Within r2SCAN, YV6Ge6 (P6/mmm) is found to have a phonon energy below which half of the resistivity at 77 K lies of 16 meV.
Within r2SCAN, hexagonal Pd2Ge is found to have a phonon energy below which half of the resistivity at 77 K lies of 7.9 meV.
Within r2SCAN, PtAuAl4 (P4/mmm) is found to have a phonon energy below which half of the resistivity at 77 K lies of 10 meV.
CuBe2 (Fd-3m) was studied in r2SCAN, where its phonon energy below which half of the resistivity at 77 K lies equals 18 meV.
Ca2NiPt2 (Immm) was studied in PBEsol with spin–orbit coupling, where its phonon energy below which half of the resistivity at 77 K lies equals 11 meV.
Within PBEsol with spin–orbit coupling, Hf2V3Ni (R-3m) is found to have a phonon energy below which half of the resistivity at 77 K lies of 14 meV.
Zr5GeSb3 (P63/mcm) was studied in PBEsol with spin–orbit coupling, where its phonon energy below which half of the resistivity at 77 K lies equals 15 meV.
Within r2SCAN, LaZn2Al2 (I4/mmm) is found to have a phonon energy below which half of the resistivity at 77 K lies of 13 meV.
Within r2SCAN, BaAuGa (P213) is found to have a phonon energy below which half of the resistivity at 77 K lies of 8.3 meV.
Tm2Pd2Pb (P4/mbm) was studied in r2SCAN, where its phonon energy below which half of the resistivity at 77 K lies equals 8.2 meV.
B2 HfRu was studied in PBEsol with spin–orbit coupling, where its phonon energy below which half of the resistivity at 77 K lies equals 20 meV.
Within r2SCAN, Ti2GaN MAX phase is found to have a phonon energy below which half of the resistivity at 77 K lies of 16 meV.